hafnium tin oxide (HfSnO$_{4}$) in P2$_{1}$/m, (010) slab, 6.9 Å thick film; HSE06@PBE; theoretical smallest direct gap 4.488 eV
wurtzite BP, (11$\bar{2}$0) slab, 9.5 Å thick film; RPBE (remark: doubtful: it includes the strain energy of another functional's geometry); surface energy 1.53 J/m²
Al$_{4}$In$_{2}$P$_{3}$As$_{3}$ in Cm; PBEsol (remark: doubtful: it includes the strain energy of another functional's geometry); energy of mixing from In2PAs and Al2PAs in the Cm structure 13.83 meV/atom
TaW intermetallic in Cmmm, $\mathrm{N_{i}}^{×}$, W-rich limit, 32-atom supercell; WC (remark: doubtful: it includes the strain energy of another functional's geometry); formation energy -1.84 eV